MoZn2(10-10) (P6_3/mmc, No. 194), another cut
functional: DFT (r2SCAN)
specific surface energy: 2.12 J m-2

AuAlGeTe4 (I-4, No. 82)
functional: HSE06+D3
calculated band gap Eg: 0.72 eV

NaTaO2 (P6_3/mmc, No. 194), temperature: 300
functional: Boltzmann equation in r2SCAN
orientation-averaged phonon thermal conductivity at room temperature from r²SCAN Boltzmann transport calculations: 46.42 W/m·K
smallest principal value of the lattice thermal conductivity tensor at room temperature calculated with the r²SCAN functional: 7.14 W/m·K
r2SCAN anisotropy ratio (max/min) of the lattice thermal conductivity κL at room temperature: 9.3
r2SCAN average phonon linewidth-to-frequency ratio at room temperature: 0.9 %
ratio of coherence conductivity κc to total lattice thermal conductivity κL at room temperature (BTE with the r2SCAN functional): 0.20 %

ThIrSn (P-62m, No. 189)
functional: DFT (LDA)
volume: 21.7 A^3/atom